Computed values

Compound, System, Method, Remark, ¹⁷O C_Q [MHz], Quadrupolar asymmetry parameter ηQ
amorphous InGaZnO4 of low density (5.53 g/cm³), "O atom (bonded to 1 In, 2 Ga and 1 Zn; 2.93 Å from the defect) at an O vacancy holding two H (charge 0; as two H on metals; the missing O was bonded to 1 In and 2 Ga; nearest metals Ga at 1.6 Å, In at 2.2 Å, Ga at 2.5 Å, Zn at 2.9 Å and Ga at 3.6 Å)", r2SCAN meta-GGA, such values missed their lab check; a learned potential made the glass, 2.40, 0.47